compound & space group & method & result \\
\hline
TaTe5 & Cmcm & r²SCAN+D4 & net moment 0.00 μB per atom \\
IrTm$_7$S$_5$ & Cmc2$_1$, no. 36 & DFT-r2SCAN & density 9.25 g/cm³; energy above competing phases 3 meV/atom; states at Fermi level 0.39 per eV per atom \\
NbUC$_2$ & R-3m, no. 166 & DFT-r2SCAN & shear modulus 140 GPa; Young's modulus 346 GPa \\
Pb15Zr16RuO48 & P1 & DFT-r2SCAN & calculated band gap 0.94 eV \\